Simulation summary

Formula, Case, Functional, Remark, Stable charge state with the Fermi level at the VBM of monolayer WSe2 [e], Ground-state defect charge q with εF at the monolayer WSe2 conduction-band minimum [e]
Se vacancy with added F near the interface of amorphous HfO2 on monolayer WSe2, "located in the single layer of WSe2, 1.6 Å off interface #1", r2SCAN+rVV10, one site in one model; shallow levels aren't counted; includes a wider rearrangement of the stack; its depth differs with its charge, 1, -1